Calculated properties

Crystal & Case & Method & Remark & Result \\
\hline
cerium-doped HfO$_2$ in the polar Pca2_1 phase, Ce on 12.5% of cation sites & (001) film at -2% biaxial strain, one quasi-random Hf28Ce4O64 cell, uniform polarization reversal with oxygen crossing the cation planes, through Pbcm & r2SCAN+rVV10 & not checked against measurements & switching barrier 147.0 meV per formula unit; energy of the reversed state relative to the start, with the dopants left in place -0.2 meV per formula unit; spontaneous polarization (half the charge switched along c) 71.1 μC/cm² \\
polar o-ZrO$_2$ co-doped on the cation sublattice with Sr (3.12%) and W (3.12%) & stress-free, one quasi-random Zr30SrWO64 cell, uniform polarization reversal through the tetragonal structure & LDA & not checked against measurements & switching barrier 30.0 meV per formula unit; energy of the reversed state relative to the start, with the dopants left in place -6.1 meV per formula unit; spontaneous polarization (half the charge switched along c) 55.6 μC/cm² \\
wurtzite AlN co-doped with Li (12.5% of cation sites) and Si (25% of cation sites) & stress-free, one quasi-random Al30Si12Li6N48 cell, uniform polarization reversal through the layered hexagonal structure & HSE06 on r2SCAN+rVV10 geometries & not checked against measurements & switching barrier 224.2 meV per formula unit \\
polar orthorhombic (Pca21) HfO2 with Sc on 6.25% of the cation sites and compensating vacancies on 1.56% of the O sites & (001) film at 0% biaxial strain, one quasi-random Hf30Sc2O63 cell, uniform polarization reversal through the tetragonal structure & LDA & not checked against measurements & switching barrier 64.4 meV per formula unit; energy of the reversed state relative to the start, with the dopants left in place 5.3 meV per formula unit; spontaneous polarization (half the charge switched along c) 53.0 μC/cm² \\
wurtzite GaN with Li on 12.5% of the cation sites and Si on 25% of the cation sites & stress-free, one quasi-random Ga30Si12Li6N48 cell, uniform polarization reversal through the layered hexagonal structure & r2SCAN & not checked against measurements & switching barrier 419.9 meV per formula unit; energy of the reversed state relative to the start, with the dopants left in place 0.9 meV per formula unit; spontaneous polarization (half the charge switched along c) 139.5 μC/cm² \\
titanium-doped ZrO$_2$ in the polar Pca2_1 phase, Ti on 12.5% of cation sites & (001) film at 0% biaxial strain, one quasi-random Zr28Ti4O64 cell, uniform polarization reversal with the polar and spacer layers swapping roles & r2SCAN+rVV10 & not checked against measurements & switching barrier 29.5 meV per formula unit; energy of the reversed state relative to the start, with the dopants left in place -0.4 meV per formula unit; spontaneous polarization (half the charge switched along c) 49.5 μC/cm² \\
o-Hf$_{0.5}$Zr$_{0.5}$O$_2$ (Pca2_1) anion-codoped with N (1.56% of the anion sites) and F (1.56% of the anion sites) & stress-free, one quasi-random Hf16Zr16O62NF cell, uniform polarization reversal with oxygen crossing the cation planes, through Pbcm & PBEsol & not checked against measurements & switching barrier 148.0 meV per formula unit; energy of the reversed state relative to the start, with the dopants left in place 2.4 meV per formula unit; spontaneous polarization (half the charge switched along c) 66.3 μC/cm² \\
wurtzite GaN co-doped with Mg (16.7% of cation sites) and Ti (16.7% of cation sites) & (0001) film at -2% biaxial strain, one quasi-random Ga32Mg8Ti8N48 cell, lowest unconstrained path found for polarization reversal in 48 formula units & r2SCAN & not checked against measurements & switching barrier 97.6 meV per formula unit \\
wurtzite AlN co-doped with Be (25% of cation sites) and Si (25% of cation sites) & stress-free, one quasi-random Al24Be12Si12N48 cell, lowest unconstrained path found for polarization reversal in 48 formula units & LDA & not checked against measurements & switching barrier 90.4 meV per formula unit \\
polar o-Hf$_{0.5}$Zr$_{0.5}$O$_2$ co-doped on the cation sublattice with Ga (3.12%) and P (3.12%) & stress-free, one quasi-random Hf15Zr15GaPO64 cell, uniform polarization reversal with the polar and spacer layers swapping roles & HSE06 on r2SCAN+rVV10 geometries & not checked against measurements; may be too low, as this method's own top may lie elsewhere; another path to the same state is lower & switching barrier 39.9 meV per formula unit \\
wurtzite AlN with Hf on 2.08% of the cation sites and C on 2.08% of the anion sites & stress-free, one quasi-random Al47HfCN47 cell, lowest unconstrained path found for polarization reversal in 48 formula units & PBEsol & not checked against measurements & switching barrier 83.6 meV per formula unit \\
wurtzite ZnO with Be on 8.33% of the cation sites & (0001) film at -2% biaxial strain, one quasi-random Zn44Be4O48 cell, lowest unconstrained path found for polarization reversal in 48 formula units & r2SCAN & not checked against measurements & switching barrier 64.2 meV per formula unit \\
wurtzite AlN co-doped with Ca (16.7% of cation sites) and Hf (16.7% of cation sites) & (0001) film at -2% biaxial strain, one quasi-random Al32Ca8Hf8N48 cell, uniform polarization reversal through the layered hexagonal structure & PBEsol & not checked against measurements & switching barrier 395.7 meV per formula unit; energy of the reversed state relative to the start, with the dopants left in place -13.7 meV per formula unit; spontaneous polarization (half the charge switched along c) 123.0 μC/cm² \\
polar o-ZrO$_2$ co-doped on the cation sublattice with Al (6.25%) and W (3.12%) & stress-free, one quasi-random Zr29Al2WO64 cell, uniform polarization reversal with the polar and spacer layers swapping roles & r2SCAN & not checked against measurements & switching barrier 10.9 meV per formula unit; energy of the reversed state relative to the start, with the dopants left in place 5.5 meV per formula unit; spontaneous polarization (half the charge switched along c) 34.5 μC/cm² \\
polar o-Hf$_{0.75}$Zr$_{0.25}$O$_2$ with 3.12% of the cations replaced by Sr and 1.56% of the O sites left vacant as compensation & stress-free, one quasi-random Hf23Zr8SrO63 cell, lowest unconstrained path found for polarization reversal in 32 formula units & HSE06 on r2SCAN+rVV10 geometries & not checked against measurements & switching barrier 62.5 meV per formula unit \\
wurtzite AlN co-doped with Ca (8.33% of cation sites) and Ti (8.33% of cation sites) & (0001) film at +3% biaxial strain, one quasi-random Al40Ca4Ti4N48 cell, uniform polarization reversal through the layered hexagonal structure & r2SCAN & not checked against measurements & switching barrier 182.5 meV per formula unit; energy of the reversed state relative to the start, with the dopants left in place 14.9 meV per formula unit; spontaneous polarization (half the charge switched along c) 111.7 μC/cm² \\